low-density amorphous InGaZnO4 (4.75 g/cm³), Zn atom (with a share of the trapped electrons; neighbours O at 1.83 and 1.87 Å; nearest metal In at 2.59 Å; 2.25 Å from the defect) at an O vacancy (charge 0; the missing O was bonded to 2 In and 1 Zn; nearest metals In at 1.8 Å, Zn at 2.2 Å, In at 2.5 Å, Ga at 3.3 Å and In at 3.6 Å) / r2SCAN (remark: not checked against measurements; a learned potential made the glass; includes a lasting rearrangement of the glass; with the core hole its sign may differ) / initial-state Zn 1s binding-energy shift (relative to its element's mean in the defect-free film): 0.79 eV / initial-state Zn 1s binding-energy shift (relative to the same atom without the defect): 0.38 eV